We ran r2SCAN+rVV10 on rescaled r2SCAN geometries on bromine at an interstitial site (Brᵢ) in hexagonal pentatitanium trisilicide (space group P6₃/mcm) (p(Br₂) = 1 bar, compound formation neglected) (remark: not checked against measurements) and found that its log10 of the solubility in Br atoms per host atom (400 °C) is -2.7 and its log10 of the solubility in Br atoms per host atom (800 °C) is -3.8.
We ran GGA-PBEsol on cubic ruthenium monosilicide (space group Pm-3m) (tensile loading in the [221] direction, uniaxial stress state) (remark: not checked against measurements; in r2SCAN an instability sets in before the peak) and found that its engineering tensile strain at the peak stress is 25 %.
We ran HSE on the calcium–indium complex (Ca_Ga–In_Ga) in β-gallium oxide (charge +1, spin 1, on the Ga site with 6 O at a mean 2.00 Å and the Ga site with 6 O at a mean 2.00 Å, about C1 symmetry, nucleus: Ga with 4 O at 1.80 to 1.91 Å, 1.91 Å from the atom with the most spin) and found that its quadrupole coupling eQVzz/h of ⁶⁹Ga is 35.4 MHz, its field-gradient asymmetry η is 0.32, its net spin on the atom (in its Voronoi cell) is -0.005 electrons, its net s spin on the atom (in its PAW sphere) is -0.004 electrons, its net p spin on the atom (in its PAW sphere) is -0.009 electrons and its net d spin on the atom (in its PAW sphere) is 0.005 electrons.
When Ge on Si's site next to Sn on Si's site in alpha-quartz SiO2 (space group P3221) (net spin 0 μB at charge 0 and 1 μB at charge -1) is calculated with HISS (remark: the same atoms are lower as another defect; one vibration describes it poorly; such barriers missed their lab check, and real ones can be far lower), the classical capture barrier from the configuration-coordinate curves (electron capture at charge 0) is 0.03 eV and the Marcus capture barrier (electron capture at charge 0) is 0.00 eV.
We ran transition-state theory with Eckart tunneling on PW6B95-D3(BJ)//ωB97X-D3(BJ) on the bimolecular gas-phase exchange HfH₃F + SiH₄ → HfH₄ + SiH₃F (remark: not checked against measurements) and found that its log10 of the rate constant in cm³ molecule⁻¹ s⁻¹ (100 °C, high-pressure limit) is -27.8, its log10 of the rate constant in cm³ molecule⁻¹ s⁻¹ (200 °C, high-pressure limit) is -24.1, its log10 of the rate constant in cm³ molecule⁻¹ s⁻¹ (300 °C, high-pressure limit) is -21.8 and its log10 of the rate constant in cm³ molecule⁻¹ s⁻¹ (400 °C, high-pressure limit) is -20.2.
We ran rev-vdW-DF2//r2SCAN+rVV10 on the reaction Ba* + 2 F* + H2(g) → Ba vacancy + BaHF(g) + HF(g) at a top Ba atom (originally bonded to 7 F) on BaF₂(111) slab (lateral cell area of 1.48 nm²) (remark: r2SCAN+rVV10 missed its lab check on which materials etch) and found that its overall reaction energy per atom removed is 7.86 eV.
We ran r2SCAN on HSE06 geometries on the chlorine–nitrogen complex (Cl_O–N_O) in baddeleyite (zirconia) (charge +1, spin 1/2, on the O site with 3 Zr at a mean 2.09 Å and the O site with 3 Zr at a mean 2.09 Å, about C1 symmetry, nucleus: Zr with 5 O at 2.05 to 2.19 Å, 1 N at 2.23 Å and 1 Cl at 2.45 Å, 2.23 Å from the atom with the most spin) (remark: this charge is never the stable one; the isotropic part lacks core polarization; in a test radical the isotropic part was over 25% off the all-electron value) and found that its axial ⁹¹Zr hyperfine coupling b (A∥ = a + 2b) is 0.54 MHz.
We ran r²SCAN on a Ga atom (bonded to 4 O; 2.65 Å from the defect) at an O vacancy holding one H (charge -1; as H on metal; the missing O was bonded to 1 In, 2 Ga and 1 Zn; nearest metals Ga at 1.8 Å, Ga at 2.2 Å, In at 2.5 Å, Ga at 3.0 Å and Zn at 3.2 Å) in In-Ga-Zn oxide (amorphous, 3:2:1 metal atomic ratio) (remark: such values missed their lab check; a learned potential made the glass; it may ionize in a larger cell; metals trap two of the electrons, and in HSE06 such forms are almost never as stable as charge +1; includes a lasting rearrangement of the glass) and found that its quadrupole coupling C_Q of ⁷¹Ga is 8.4 MHz and its field-gradient asymmetry η is 0.82.
When amorphous In-Ga-Zn oxide (In:Ga:Zn = 5:1:3) (defect-free) is calculated with HSE06 on r2SCAN geometries (remark: such values missed their lab check; a learned potential made the glass), the mean size of the quadrupole coupling C_Q of ⁶⁷Zn (highest of 6 quenched samples) is 22.5 MHz, the scatter (1σ) of the mean size of the quadrupole coupling C_Q of ⁶⁷Zn (over 6 quenched samples) is 1.0 MHz, the mean size of the quadrupole coupling C_Q of ⁷¹Ga (mean over 6 quenched samples) is 15.5 MHz, the mean size of the quadrupole coupling C_Q of ⁷¹Ga (lowest of 6 quenched samples) is 11.7 MHz, the mean size of the quadrupole coupling C_Q of ⁷¹Ga (highest of 6 quenched samples) is 18.3 MHz and the scatter (1σ) of the mean size of the quadrupole coupling C_Q of ⁷¹Ga (over 6 quenched samples) is 2.3 MHz.
We ran HISS on interstitial oxygen close to the interface of SiO₂ with the (11-20) face of 4H-SiC (within amorphous SiO₂, 0.0 Å off interface 1, attached to 3 Si in charge state q = +2, to 2 Si in charge state q = -2) (remark: one site in one model; the defect moves or rebonds away from this site; the same calculation in HSE06 missed its lab check) and found that its effective correlation energy U (charge -1) is -1.55 eV.
When the reaction CH3C* → CH3* + C* on Al/Co-terminated CoAl(110) is calculated with optB88-vdW//rev-vdW-DF2 (remark: not checked against measurements), the reaction energy (each species adsorbed separately) is 0.52 eV.
We ran ωB97M-V/SMD//B3LYP-D4 on aqueous-phase scission of the germanium–oxygen bond in Ge(OGeH₃)₂(OH)-OGeH₃ (a molecular model for GeO₂) by HF (microsolvated by 3 extra waters, 1 mol/L etchant, associative route) (remark: this method missed its lab check) and found that its electronic energy of the third transition state relative to the separated reactants (Ge-O breaks) is -37.9 kJ/mol and its electronic energy of the product complex relative to the separated reactants is -42.9 kJ/mol.
We ran LAK on r2SCAN geometries on an O atom (bonded to 1 Ga and 2 Zn; to 1 Ga and 3 Zn without the defect; 3.13 Å from the defect) at an O vacancy holding two H (charge 0; as two H on metals; the missing O was bonded to 2 Ga and 2 Zn; nearest metals Ga at 2.2 Å, Ga at 2.4 Å, Zn at 2.5 Å, Zn at 2.6 Å and Ga at 3.6 Å) in a-GaZnO (Ga:Zn = 2:1) (remark: such values missed their lab check; a learned potential made the glass) and found that its quadrupole coupling C_Q of ¹⁷O is 3.92 MHz.
When a single Pt adatom at an A step (with a square microfacet) of Ir(111) is calculated with transition-state theory on RPBE with r2SCAN+rVV10's prefactor (remark: the same calculation in r2SCAN+rVV10 missed its lab check on barriers; the prefactor is assumed, and may be tenfold off), the rate per path of descending the step by exchange (25 °C) is 0.081 s⁻¹, the rate per path of descending the step by exchange (100 °C) is 38 s⁻¹, the rate per path of descending the step by exchange (250 °C) is 43000 s⁻¹ and the rate per path of descending the step by exchange (400 °C) is 2.1e+06 s⁻¹.
When the reaction NiCp(NO)* → Ni(NO)* + (Cp)* on Al/Ni-terminated NiAl(110) precovered with 12.8 Al per nm² (simulation cell of 0.94 nm² in the surface plane) is calculated with harmonic transition-state theory on RPBE//rev-vdW-DF2 (remark: the surface itself rearranges; may be too fast, as any rise to the separated fragments isn't counted), the log10 of the forward rate constant in s⁻¹ (200 °C) is 13.0, the log10 of the forward rate constant in s⁻¹ (300 °C) is 13.0, the log10 of the forward rate constant in s⁻¹ (400 °C) is 13.0 and the log10 of the reaction probability per collision from the gas (300 °C) is 0.0.
When P21/c-phase ZrO₂ with 12.5% of cation sites Y, 6.25% of cation sites Si and 3.12% of O sites vacant to compensate charge (zero pressure, one Zr₂₆Y₄Si₂O₆₂ SQS) is calculated with r2SCAN+rVV10 (remark: the monoclinic phase is strongly distorted), the density is 5.498 g/cm³ and the effective polar phonon frequency is 333 cm-1.
When Ru on Si's site at the Lomer edge dislocation in Si (space group Fd-3m) (Burgers vector 1/2⟨110⟩, line along ⟨110⟩, glide plane (001), core structure: 5/7 ring, one defect per 15.4 Å of line) is calculated with r²SCAN (remark: not checked against measurements; the crystal between the cell's cores is strongly sheared), the transition level above the bulk valence band (0/-1, at the core) is 0.51 eV.
We ran r2SCAN + harmonic transition-state theory on a threefold-coordinated Si with two O and one Si neighbours and an unpaired dangling bond, near the SiO₂/Si(110) interface (1.4 Å into the amorphous SiO2 from interface 1, total charge 0, reaction: Si-Cl + H2O → Si-OH + HCl) (remark: one path at one site in one model; a higher saddle may be missing; only H's modes are counted, with one too many at the saddle; no tunnelling; not checked against measurements) and found that its kinetic isotope effect on the forward rate, hydrogen over deuterium (at 125 °C) is 1.0, its kinetic isotope effect on the forward rate, hydrogen over deuterium (at 400 °C) is 1.0, its kinetic isotope effect on the reverse rate, hydrogen over deuterium (at 125 °C) is 0.5 and its kinetic isotope effect on the reverse rate, hydrogen over deuterium (at 400 °C) is 0.7.
We ran PBEsol ΔSCF on r2SCAN+rVV10 geometries on a surface Ga atom (bonded to 3 As, and to N of the adsorbate; 0.6 Å below the adsorbate-free surface's top heavy atom) beside intact adsorbed NH3 on clean In₀.₅Ga₀.₅As(110) surface (adsorbate coverage of 0.69 per nm²) (remark: its lab check passed, but had no case like this; the alloy is an ordered stand-in) and found that its core-level Ga 2p3/2 binding-energy shift (relative to the substrate's own line) is 0.04 eV.
When an O atom (bonded to 2 Ga and 1 Zn; 2.85 Å from the defect) at an O vacancy holding one H (charge +1; as H on metal; the missing O was bonded to 3 Ga; nearest metals Ga at 1.9 Å, Ga at 2.0 Å, Ga at 2.1 Å, Ga at 3.0 Å and Ga at 3.5 Å) in a-GaZnO (Ga:Zn = 5:1) is calculated with r²SCAN (remark: not checked against measurements; a learned potential made the glass; without the cell's charged background, about 0.2 eV higher per unit of positive charge; with the core hole its sign may differ), the initial-state O 1s binding-energy shift (relative to its element's mean in the defect-free film) is -0.45 eV and the initial-state O 1s binding-energy shift (relative to the same atom without the defect) is 0.06 eV.
When GB diffusion of Hf in the Σ5 (210)[001] symmetric tilt GB of fcc Cu is calculated with r²SCAN (remark: this method missed its lab check), the segregation energy from its most stable site in bulk Cu (negative if bound) is -1.22 eV.
When the etch step (*N)2(*NH)SiF + HF(g) + HF(g) → (*N)(*NH)SiF2 + *NH + HF(g) (HF breaking the Si-N back bond (to *N), with a second HF as the proton's relay) on β-Si₃N₄(0001) surface with 6.0 NH₂ and 6.0 NH groups per nm² (lateral cell area of 1.50 nm²) is calculated with rev-vdW-DF2//r2SCAN+rVV10 (remark: r2SCAN+rVV10 missed its lab check on barriers; a barrierless path may exist; a better way to the gas may need less; a higher saddle may lie on the way; the saddle covers only part of the step), the overall barrier (largest rise from any state to a later one, desorption included) is 1.86 eV.
We ran r2SCAN+rVV10 on a C atom (bonded to H and 2 C, and to Mo of the surface; C-C 1.44 to 1.45 Å, C-surface Mo 2.61 Å) of intact adsorbed NiCp2 on adsorbate-free Mo(110) (adsorbate coverage of 0.89 per nm²) (remark: partly dissociated, with a bond stretched by over 18%; at best metastable, as a reacted form is lower) and found that its bond length C-H is 1.08 Å and its height above the adsorbate-free surface's top heavy atom is 2.2 Å.
When cubic zirconium nitride (space group Fm-3m) (tensile loading in the [211] direction, uniaxial stress state) is calculated with r²SCAN, the transverse strain (along [01-1], at 1% tensile strain) is -0.2 %, the transverse strain (along [01-1], at 2.5% tensile strain) is -0.5 %, the transverse strain (along [01-1], at 5% tensile strain) is -1.0 %, the transverse strain (along [01-1], at 7.5% tensile strain) is -1.5 %, the transverse strain (along [01-1], at 10% tensile strain) is -1.9 % and the transverse strain (along [01-1], at 12.5% tensile strain) is -2.3 %.